| compound | system | method | remark | result |
|---|---|---|---|---|
| amorphous gallium zinc oxide with an atomic Ga:Zn ratio of 2:1 | Ga atom (bonded to 5 O at 1.86 to 1.97 Å), defect-free, melt-quenched sample 6 | r²SCAN | such values missed their lab check; a learned potential made the glass | quadrupole coupling C_Q of ⁷¹Ga -4.6 MHz; field-gradient asymmetry η 0.70 |
| interstitial F in the subsurface region of the Si-terminated C49 TiSi2(021) surface | axes a < c < b, the most weakly bound atom of an adsorbed layer of 4.9 F atoms/nm² (4 per cell), with the others left on the surface, most stable site 2.37 to 4.73 Å deep | rev-vdW-DF2 | the real surface would probably be partly covered by its own adatoms | vibrational frequency of F in the fixed host (lowest of three modes) 222 cm⁻¹; vibrational frequency of F in the fixed host (middle of three modes) 355 cm⁻¹; vibrational frequency of F in the fixed host (highest of three modes) 441 cm⁻¹ |